Calculated properties

[r²SCAN] ordered MgSe0.5Te0.5 (R-3m, #166), (11-20) surface plane, film 8.0 angstroms in thickness: electron affinity = 3.48 eV
[r²SCAN] ordered Mg0.5Zn0.5S (I-42d, #122), (1 1 0) surface plane, film 9.8 angstroms in thickness: electron affinity = 3.00 eV
[HSE] In2VO5 (Cmcm), (001) surface, 15.4 Å film: electron affinity = 4.74 eV
[HISS] HfPt2O6 (P-31m, #162), (11-20) surface plane, film 10.4 angstroms in thickness: electron affinity = 5.59 eV
[r²SCAN+D4] In5P2As3 (I-4m2), (100) surface, 6.4 Å film: electron affinity = 4.44 eV
[HSE12] ZrSnS4 (P21, #4), (1 0 0) surface plane, film 18.7 angstroms in thickness: electron affinity = 5.70 eV
[r²SCAN+rVV10] Gd2S3-type Sc2O3 (Pnma), (100) surface, 11.2 Å film: electron affinity = 3.86 eV
[MS-PBEl] ZrSnSe4 (Cmc21, #36), 2D sheet, 3 ML: electron affinity = 4.08 eV
[HISS] Hg2Zn2S3Te (P3m1, #156), (11-20) surface plane, film 8.1 angstroms in thickness: electron affinity = 3.90 eV
[HISS] AgNCO (P21/m, #11), 2D sheet, 3 ML: electron affinity = 4.02 eV
[r²SCAN] Ca2CdAsSb (Cmc21, #36), (1 0 0) surface plane, film 4.4 angstroms in thickness: electron affinity = 3.18 eV
[r²SCAN] ordered FrBr0.4I0.6 (C2/m, #12), (1 1 0) surface plane, film 10.1 angstroms in thickness: electron affinity = 1.41 eV
[MS-PBEl] SrBiSe2F (P4/nmm, #129), 2D sheet, 2 ML: electron affinity = 4.69 eV
[HSE] SrZnF4 (I41/a), (001) surface, 5.8 Å film: electron affinity = 2.30 eV
[rVV10] YNbIr2Sb2 (Pmn21, #31), (0 1 0) surface plane, film 9.0 angstroms in thickness: electron affinity = 3.74 eV
[GGA-PBEsol] BeZnS2 (I-42d, #122), (1 1 0) surface plane, film 5.4 angstroms in thickness: electron affinity = 3.94 eV
[MS1] MoSSe (R3m, #160), 2D sheet, 1 layer thick (remark: doubtful): electron affinity = 4.38 eV
[r²SCAN] SnGeSeTe (Cc, #9), (0 1 0) surface plane, film 4.2 angstroms in thickness: electron affinity = 3.91 eV
[rSCAN] CaAs2 (Pnma, #62), (0 1 0) surface plane, film 9.4 angstroms in thickness: electron affinity = 3.09 eV
[HSE] TiSnS4 (Imma, #74), (1 1 0) surface plane, film 7.5 angstroms in thickness: electron affinity = 5.25 eV
[GGA-PBEsol] ordered Hg0.25Zn0.75S (P3m1, #156), (11-20) surface plane, film 3.9 angstroms in thickness: electron affinity = 3.66 eV
[GGA-PBEsol] ordered PbSe0.5Te0.5 (R3m, #160), (11-20) surface plane, film 8.7 angstroms in thickness: electron affinity = 3.60 eV
[PBE0@PBE] SnSSe (P63mc, #186), 2D sheet, 4 ML (remark: doubtful): electron affinity = 5.67 eV
[DFT-LDA] Mg3MoN4 (C2/m), (110) surface, 11.2 Å film: electron affinity = 3.03 eV
[rVV10] PbCdBr2I2 (C2/m, #12), 2D sheet, 1 layer thick: electron affinity = 4.14 eV
[vdW-DF2] Hf4SSe6Te (Cm, #8), 2D sheet, 2 ML: electron affinity = 5.20 eV
[DFT-LDA] orange mercuric iodide (I41/amd, #141), 2D sheet, 2 ML: electron affinity = 4.74 eV
[r²SCAN+rVV10] TiSnPtSe6 (P312, #149), 2D sheet, 4 ML: electron affinity = 5.49 eV
[r²SCAN] AgPbSeF (P4/nmm, #129), (1 0 0) surface plane, film 6.1 angstroms in thickness: electron affinity = 3.71 eV
[HSE] AgGe2As3 (Cc), (010) surface, 12.2 Å film: electron affinity = 4.51 eV
[HSE] Pb5Se4Te (I4/mmm), (100) surface, 8.7 Å film: electron affinity = 3.52 eV
[rev-vdW-DF2] SrGe2P2 (R-3m, #166), 2D sheet, 1 layer thick: electron affinity = 3.93 eV